Computed values

Li_Si in thortveitite-type indium disilicate (substitution level 1/6) was studied in r2SCAN meta-GGA, where its lattice constant a equals 6.578 Å, its lattice constant b equals 8.694 Å, its lattice constant c equals 4.824 Å, its mean distance from the doped site to its 4 nearest neighbours equals 1.797 Å and its change in volume per atom equals 2.118 %.

Within DFT (PBEsol), Hg4Zn2Se3Te2S (Cm, monoclinic) is found to have an energy of mixing from Hg4Zn2Se3Te3 and Hg4Zn2Se3S3 in the P3m1 structure of 5.327 meV/atom.

Within HSE06 hybrid DFT, the (1 1 0) V3Ir surface (Fm-3m, cubic) (film thickness 6.3 Å) (remark: doubtful: it includes the strain energy of another functional's geometry) is found to have a surface energy of 3.23 J/m2.

Within r2SCAN meta-GGA, Re_Ru (next to 5 As and 1 P) in ordered RuAs1.5P0.5 (Pm, monoclinic) (substitution level 1/8) is found to have a substitution energy of 1.34 eV.

Within r2SCAN meta-GGA, the (10-10) surface of Mg3Y3CuSi2 (P-62m) (18.5 Å film) is found to have a density of states within about 0.2 eV of the Fermi level of 0.387 states/eV per atom.

Cd substituting for Zn in Hg3ZnS4 (P-43m) (1 in 4) was studied in DD-r²SCANH, where its calculated widest gap near the Fermi level equals 0.972 eV and its calculated gap between filled and empty levels equals 0.972 eV.

Fe5Ni (C2/m, monoclinic) was studied in HSE03 (remark: not the ground state), where its magnetic moment equals 2.43 μB/atom.

Within r2SCAN meta-GGA, BeZnS2 (P-4m2) is found to have a lattice constant a of 3.609 Å and a lattice constant c of 5.189 Å.

Within HISS, the (1 0 0) CaYAgS3 surface (P21/m, monoclinic) (film thickness 7.3 Å) is found to have an ionization potential of 5.79 eV.

Within HSEsol, the (0 1 0) ordered Cs0.2K0.8H surface (C2/m, monoclinic) (film thickness 8.1 Å) (remark: doubtful: it includes the strain energy of another functional's geometry) is found to have a surface energy of 0.28 J/m2.

Within mBJ, LiBaSr3Bi3O12 (R-3m, rhombohedral) is found to have an electron effective mass of 0.46 m_e.

Within AM05, Ba2O (P4/nmm, tetragonal) is found to have a density of states within about 0.2 eV of the Fermi level of 0.690 states/eV per atom.

Within DFT (PBEsol), Sr6HfO8 (Fm-3m) (remark: doubtful) is found to have a hole mass (harmonic mean over directions) of 1.271 m_e.

Sr2PdAg3Ga4 (P-4m2, tetragonal) was studied in MS0, where its density of states within about 0.4 eV of the Fermi level equals 0.475 states/eV per atom.

Within DFT (PBEsol), neutral Vac_Al (site 3 of 4) in FeAl5 (P21/m, monoclinic) (supercell size: 36 atoms) is found to have a density of states within about 0.4 eV of the Fermi level of 0.427 states/eV per atom.

Within HSE06 hybrid DFT, N_P in ordered GaP0.25As0.75 (P-4m2, tetragonal) (substitution level 1/4) (remark: doubtful: it includes the strain energy of another functional's geometry) is found to have a substitution energy of 1.64 eV.